Simulation summary

Within r²SCAN, cubic HfO2 (remark: doubtful: it includes the strain energy of another functional's geometry) is found to have an energy relative to the P21/c structure of 76.02 meV/atom.